Computed values

Hf3Zr2N4 (space group C2/m, monoclinic); r2SCAN meta-GGA; shortest distance between two atoms 2.215 Å
LiVSi2O6 (space group C2/c, monoclinic); HSE06 hybrid DFT; shortest distance between two atoms 1.597 Å
FeBi2F8 (space group C2/m); HSE06 hybrid DFT; shortest distance between two atoms 2.004 Å
LaY2ScO6 (space group Cm); HSE06 hybrid DFT; shortest distance between two atoms 1.975 Å